Fe2AlS2 (space group I4/mmm) | PET-OMat-S (machine-learned potential) | elastic stiffness constant C11 109.0 GPa | elastic stiffness constant C12 83.38 GPa | elastic stiffness constant C13 27.52 GPa | elastic stiffness constant C33 54.86 GPa | elastic stiffness constant C44 -4.38 GPa
Y2S2Te (space group I4/mmm) | PET-OMAD-S (machine-learned potential) (remark: doubtful: the cell is unstable against strain in DFT) | elastic stiffness constant C11 71.10 GPa | elastic stiffness constant C12 46.52 GPa | elastic stiffness constant C13 19.73 GPa | elastic stiffness constant C33 90.88 GPa | elastic stiffness constant C44 -23.48 GPa
K3VTe4 (space group I-43m) | DFT-LDA | elastic stiffness constant C11 34.87 GPa | elastic stiffness constant C12 9.55 GPa | elastic stiffness constant C44 -1.87 GPa
Y2SiMoO8 (space group I-4) | MACE-MPA-0 (machine-learned potential) | elastic stiffness constant C11 208.4 GPa | elastic stiffness constant C12 187.1 GPa | elastic stiffness constant C13 98.37 GPa | elastic stiffness constant C33 229.6 GPa | elastic stiffness constant C44 26.69 GPa
PbGeS2O8 (space group R-3m) | MACE-MPA-0 (machine-learned potential) | elastic stiffness constant C11 71.45 GPa | elastic stiffness constant C12 29.02 GPa | elastic stiffness constant C13 56.18 GPa | elastic stiffness constant C33 132.5 GPa | elastic stiffness constant C44 -23.97 GPa
AgHf2N3 (space group P-3m1), keeping the NaHf2N3 lattice | PET-OMAD-S+D3(BJ) (machine-learned potential) | elastic stiffness constant C11 374.3 GPa | elastic stiffness constant C12 161.8 GPa | elastic stiffness constant C13 110.1 GPa | elastic stiffness constant C33 237.3 GPa | elastic stiffness constant C44 -68.66 GPa
SrAg2Te2 (space group P-3m1) | DFT (PBEsol) (remark: doubtful: the cell is unstable against strain in DFT) | elastic stiffness constant C11 70.46 GPa | elastic stiffness constant C12 39.25 GPa | elastic stiffness constant C13 34.25 GPa | elastic stiffness constant C33 68.31 GPa | elastic stiffness constant C44 -19.33 GPa
VNb2Mo4 (space group R3m) | PET-OMAD-S (machine-learned potential) | elastic stiffness constant C11 281.4 GPa | elastic stiffness constant C12 155.1 GPa | elastic stiffness constant C13 155.5 GPa | elastic stiffness constant C33 323.9 GPa | elastic stiffness constant C44 7.31 GPa
Li2PbSn (space group F-43m) | DFT (PBEsol) (remark: doubtful: the cell is unstable against strain in DFT) | elastic stiffness constant C11 21.31 GPa | elastic stiffness constant C12 42.61 GPa | elastic stiffness constant C44 3.23 GPa
ScAuPb5 (space group P4/mmm) | PET-OMAD-S (machine-learned potential) | elastic stiffness constant C11 50.30 GPa | elastic stiffness constant C12 55.59 GPa | elastic stiffness constant C13 48.77 GPa | elastic stiffness constant C33 63.24 GPa | elastic stiffness constant C44 2.74 GPa
K2O (space group R-3m) | DFT (PBEsol) | elastic stiffness constant C11 32.04 GPa | elastic stiffness constant C12 7.87 GPa | elastic stiffness constant C13 1.66 GPa | elastic stiffness constant C33 2.68 GPa | elastic stiffness constant C44 -0.04 GPa
MgCu2F6 (space group P-31m) | CHGNet 0.3.0 (machine-learned potential) (remark: doubtful: the cell is unstable against strain in DFT) | elastic stiffness constant C11 88.91 GPa | elastic stiffness constant C12 94.43 GPa | elastic stiffness constant C13 66.65 GPa | elastic stiffness constant C33 99.76 GPa | elastic stiffness constant C44 16.63 GPa
CsAgPtF6 (space group P312), on the lattice of RbAgPtF6 | PET-MAD-S 1.6 (machine-learned potential) | elastic stiffness constant C11 -20.23 GPa | elastic stiffness constant C12 119.9 GPa | elastic stiffness constant C13 31.62 GPa | elastic stiffness constant C33 28.06 GPa | elastic stiffness constant C44 14.00 GPa
beta-zirconium | PET-OMat-S (machine-learned potential) (remark: doubtful: the cell is unstable against strain in DFT) | elastic stiffness constant C11 58.29 GPa | elastic stiffness constant C12 85.67 GPa | elastic stiffness constant C44 32.18 GPa
YTi2As3 (space group I4/mmm) | SevenNet-l3i5 (machine-learned potential) | elastic stiffness constant C11 129.0 GPa | elastic stiffness constant C12 78.03 GPa | elastic stiffness constant C13 34.26 GPa | elastic stiffness constant C33 223.8 GPa | elastic stiffness constant C44 -29.65 GPa
MoPtAgAl (space group F-43m) | HSE06 hybrid DFT (remark: doubtful: the cell is unstable against strain in DFT) | elastic stiffness constant C11 171.6 GPa | elastic stiffness constant C12 176.3 GPa | elastic stiffness constant C44 91.60 GPa